We ran scalar-relativistic r²SCAN on a neutral La atom interacting with a neutral Lu atom in vacuum (lowest-energy state found, separate α and β spatial orbitals) and found that its excess of α over β electrons at an interatomic distance of 0.4 Å is 0.00, its excess of α over β electrons at an interatomic distance of 0.45 Å is 0.00, its excess of α over β electrons at an interatomic distance of 0.5 Å is 2, its excess of α over β electrons at an interatomic distance of 0.8 Å is 2, its excess of α over β electrons at an interatomic distance of 0.9 Å is 2 and its excess of α over β electrons at an interatomic distance of 1 Å is 2.

We ran CCSD(T)//ωB97X-D3(BJ) on the gas-phase ion-pair formation e⁻ + LaCl3(PH3) → LaCl2(PH3)⁺ + Cl⁻ + e⁻ (remark: not checked against measurements) and found that its thermochemical threshold E_th(0 K) is 7.24 eV.

We ran r²SCAN+rVV10 on a Ga dangling bond back-bonded to three N atoms near the Al2O3/Al0.25Ga0.75N(0001) interface (0.9 Å into the Al0.25Ga0.75N from interface 1, the Ga face, (0001), of Al0.25Ga0.75N against Al2O3, total charge 0, reaction: Ga• + H2 → Ga-H + H) (remark: one path at one site in one model; not checked against measurements) and found that its energy of the initial state with respect to the neutral dangling bond plus free H2 is 0.74 eV, its apparent activation energy relative to the separated neutral dangling bond and gas-phase H2 is 1.36 eV, its final-state energy relative to the isolated neutral dangling bond and gas-phase H2 is 1.29 eV and its ΔE of reaction, isolated reactants to isolated products is 1.37 eV.

When atomic O on the Al-terminated θ-CuAl2(001) surface (lowest-energy site at a coverage of 1.4 O/nm²) is calculated with rev-vdW-DF2, the Δr_max (host atoms) is 0.57 Å and the energy cost of distorting the host lattice is 0.20 eV.

When loss of one H atom from adsorbed (CH3)3CN to the surface, forming CH3C(CH2)(CH3)N* and H*, on Si-terminated Mo5Si3(110) is calculated with optB88-vdW//rev-vdW-DF2 (remark: not checked against measurements), the surface reaction energy ΔE, each adsorbate in its own cell is 0.08 eV.

When the etch reaction AlF3(s) + CH3CN(g) → AlF3(CH3CN)(g) of bulk AlF3 crystal (space group R-3c) is calculated with r²SCAN+rVV10, the overall reaction energy, normalized per atom removed is 1.93 eV.

We ran RPBE on AsGaIn≡As• near Al2O3 on As-terminated In0.5Ga0.5As(001) (1.4 Å into the In0.5Ga0.5As from interface 2, the lower As-terminated (001) face of In0.5Ga0.5As against Al2O3, total charge 0, reaction: among the atoms of As• + HF, a step that breaks As-H and forms As-H) (remark: one path at one site in one model; not checked against measurements) and found that its energy of the initial state with respect to the neutral dangling bond plus free HF is -0.65 eV and its ΔE of reaction, isolated reactants to isolated products is 2.25 eV.

When an ordered monolayer of the carboxylic acid C7H5F9O2 (R-COOH → RCOO* + ½ H2, R = 1H,1H,2H,2H-perfluorohexyl) on adsorbate-free Cu(111) surface (surface density 2.6 molecules per nm², 1 in each cell) is calculated with BEEF-vdW on rev-vdW-DF2 geometries (remark: this kind of calculation missed its lab check; such changes were mostly too negative), the overlayer-induced change in work function ΔW is -0.08 eV.

When an unsupported (110) film with a thickness of 3.04 nm, made of cubic Ni-Al compound NiAl (space group Pm-3m) (slab of 15 atomic layers, ordered F adlayer (8.6 atoms/nm²) on the top surface) is calculated with r²SCAN (remark: this method missed its lab check on elements' work functions), the (Φ_top + Φ_bottom)/2 is 4.97 eV.

When substitutional Cu on the Ru site in amorphous Ru50Ta50 (avg. over sites) is calculated with RPBE on r²SCAN geometries (remark: not checked against measurements; a learned potential made the glass; only 2 sites gave a value; sites were chosen for an easy hop of the host's atom), the binding energy to a neighboring Ru vacancy (positive = attractive) is -0.12 eV and the vacancy exchange barrier with a neighboring Ru vacancy is 0.53 eV.

We ran RPBE on hexagonal tantalum nitride TaN (space group P-6m2) (WC structure, under 4 GPa hydrostatic compression) and found that its unit-cell edge length a is 2.951 Å and its unit-cell parameter c is 2.902 Å.

We ran HSE06 on a defect pair of a missing hafnium atom and a hydrogen interstitial defect (v_Hf–H_i) in zircon-type HfSiO4 (charge 0, spin 1/2, about C1 symmetry, nucleus: H with 1 O at 0.97 Å, part of the defect, 2.74 Å from the atom with the most spin) (remark: this charge is never the stable one) and found that its ¹H isotropic hyperfine coupling constant is 0.01 MHz, its ¹H anisotropic hyperfine constant b (A∥ = a + 2b) is 3.25 MHz and its site spin magnetisation (Voronoi-cell integration) is 0.000 electrons.